Q: What does r2SCAN+rVV10 give for Cs5As3O10 (space group C2/c, No. 15)?
A: The elastic shear modulus is 14 GPa and the modulus of elasticity is 35 GPa.

Task: estimate the r2SCAN+rVV10 result for PdF4 (space group Fdd2, No. 43).
Answer: elastic shear modulus 24 GPa and modulus of elasticity 62 GPa

Task: estimate the DFT-PBEsol result for HfVSi (space group Pnma, No. 62).
Answer: elastic shear modulus 101 GPa and modulus of elasticity 255 GPa

Task: estimate the DFT-r2SCAN result for Ca5Au2Sb (space group I4/mcm, No. 140).
Answer: elastic shear modulus 19 GPa and modulus of elasticity 50 GPa

Q: What does DFT-r2SCAN give for BiSb3O6 (space group Pnma, No. 62)?
A: The elastic shear modulus is 15 GPa and the modulus of elasticity is 37 GPa.

Task: estimate the r2SCAN+U+rVV10 result for Ba4Cu3O6(O2) (space group Cmcm, No. 63).
Answer: elastic shear modulus 36 GPa and modulus of elasticity 95 GPa

Q: What does DFT-r2SCAN give for Hf3Mo2Si3 (space group P6_3/mcm, No. 193)?
A: The elastic shear modulus is 96 GPa and the modulus of elasticity is 246 GPa.

Task: estimate the DFT-r2SCAN result for CrFe3Co4 (space group R-3m, No. 166).
Answer: elastic shear modulus 129 GPa and modulus of elasticity 321 GPa

Task: estimate the DFT-r2SCAN result for BaSr4O5 (space group R-3m, No. 166).
Answer: elastic shear modulus 48 GPa and modulus of elasticity 122 GPa

Task: estimate the r2SCAN+rVV10 result for RhTeBr (space group Pmmn, No. 59).
Answer: elastic shear modulus 23 GPa and modulus of elasticity 57 GPa

Q: What does r2SCAN+rVV10 give for CsIr2B2 (space group P4/mmm, No. 123)?
A: The elastic shear modulus is 50 GPa and the modulus of elasticity is 125 GPa.

Q: What does DFT-r2SCAN give for MgHf2O5 (space group Cmcm)?
A: The elastic shear modulus is 69 GPa and the modulus of elasticity is 181 GPa.

Q: What does DFT-r2SCAN give for La3Lu3MoSn2 (space group P-62m, No. 189)?
A: The elastic shear modulus is 33 GPa and the modulus of elasticity is 84 GPa.

Task: estimate the DFT-PBEsol result for NaCuIn2S4 (space group I-42m).
Answer: elastic shear modulus 17 GPa and modulus of elasticity 46 GPa

Task: estimate the DFT-r2SCAN result for Ag2SiTe3 (space group Cc, No. 9).
Answer: elastic shear modulus 14 GPa and modulus of elasticity 38 GPa

Task: estimate the r2SCAN+rVV10 result for CaPbMgTeO6 (space group P2_1, No. 4).
Answer: elastic shear modulus 72 GPa and modulus of elasticity 185 GPa